First-principles data

1. ZB GaAs, pair made of substitutional silicon on the arsenic site and a missing arsenic atom, Cs geometry, charge q = +2: PBEsol at r2SCAN's lattice Si–Ga separation averaged over 4 neighbours of the defect's silicon atom (64-site supercell, single-k-point sampling) 2.366 Å